Computed values

Task: estimate the r2SCAN+rVV10 result for SiGe(110) on a PbTe(110) substrate.
Answer: work of separation 1.01 J m⁻², shortest nearest-neighbour distance across the interface 2.58 angstrom and interface dipole potential 0.618 eV